DFT results

PaLa₂Cs₂Se₆ [C2/m] | r²SCAN+rVV10 | rms vibrational amplitude of cesium along a single axis at T = 0 K 0.051 Å | rms vibrational amplitude of lanthanum along a single axis at T = 0 K 0.039 Å | rms vibrational amplitude of protactinium along a single axis at T = 0 K 0.032 Å | rms vibrational amplitude of selenium along a single axis at T = 0 K 0.046 Å
SrAsF₅ [Pbcm] | r2SCAN meta-GGA | rms vibrational amplitude of strontium along a single axis at T = 0 K 0.043 Å | rms vibrational amplitude of arsenic along a single axis at T = 0 K 0.043 Å | rms vibrational amplitude of fluorine along a single axis at T = 0 K 0.072 Å
RuCo₂Ba₃O₉ [Cm] | r²SCAN+U | rms vibrational amplitude of barium along a single axis at T = 0 K 0.037 Å | rms vibrational amplitude of cobalt along a single axis at T = 0 K 0.035 Å | rms vibrational amplitude of ruthenium along a single axis at T = 0 K 0.030 Å | rms vibrational amplitude of oxygen along a single axis at T = 0 K 0.058 Å
AgY₂F₇ [R3̄m] | r2SCAN meta-GGA | rms vibrational amplitude of silver along a single axis at T = 0 K 0.047 Å | rms vibrational amplitude of yttrium along a single axis at T = 0 K 0.037 Å | rms vibrational amplitude of fluorine along a single axis at T = 0 K 0.068 Å
Sn₃Sr₂O₈ [C2/m] | r2SCAN meta-GGA | rms vibrational amplitude of strontium along a single axis at T = 0 K 0.039 Å | rms vibrational amplitude of tin along a single axis at T = 0 K 0.031 Å | rms vibrational amplitude of oxygen along a single axis at T = 0 K 0.055 Å
Cs₃P₆N₁₁ [P4₁32] | r2SCAN meta-GGA | rms vibrational amplitude of cesium along a single axis at T = 0 K 0.045 Å | rms vibrational amplitude of phosphorus along a single axis at T = 0 K 0.038 Å | rms vibrational amplitude of nitrogen along a single axis at T = 0 K 0.052 Å
BiP3O9 [P21/c] | r2SCAN meta-GGA | rms vibrational amplitude of bismuth along a single axis at T = 0 K 0.032 Å | rms vibrational amplitude of phosphorus along a single axis at T = 0 K 0.042 Å | rms vibrational amplitude of oxygen along a single axis at T = 0 K 0.063 Å
SrCa3Cu2O6 [Cm] | r2SCAN meta-GGA | rms vibrational amplitude of strontium along a single axis at T = 0 K 0.037 Å | rms vibrational amplitude of calcium along a single axis at T = 0 K 0.047 Å | rms vibrational amplitude of copper along a single axis at T = 0 K 0.038 Å | rms vibrational amplitude of oxygen along a single axis at T = 0 K 0.058 Å
MgSr₂Ge₂O₇ [P4̄2₁m] | r2SCAN meta-GGA | rms vibrational amplitude of strontium along a single axis at T = 0 K 0.043 Å | rms vibrational amplitude of magnesium along a single axis at T = 0 K 0.051 Å | rms vibrational amplitude of germanium along a single axis at T = 0 K 0.037 Å | rms vibrational amplitude of oxygen along a single axis at T = 0 K 0.062 Å
Al₂CuO₄ [Cm] | r2SCAN meta-GGA | rms vibrational amplitude of copper along a single axis at T = 0 K 0.041 Å | rms vibrational amplitude of aluminum along a single axis at T = 0 K 0.043 Å | rms vibrational amplitude of oxygen along a single axis at T = 0 K 0.051 Å
CoPrSi [P4/nmm] | r²SCAN+rVV10 | rms vibrational amplitude of praseodymium along a single axis at T = 0 K 0.034 Å | rms vibrational amplitude of cobalt along a single axis at T = 0 K 0.040 Å | rms vibrational amplitude of silicon along a single axis at T = 0 K 0.048 Å
SrSF [Cmce] | r2SCAN meta-GGA | rms vibrational amplitude of strontium along a single axis at T = 0 K 0.042 Å | rms vibrational amplitude of sulfur along a single axis at T = 0 K 0.056 Å | rms vibrational amplitude of fluorine along a single axis at T = 0 K 0.065 Å